First-principles data

When HfIrPtSn [P6$_{3}$/mmc] is calculated with r2SCAN, the calculated energy band gap is 0.00 eV.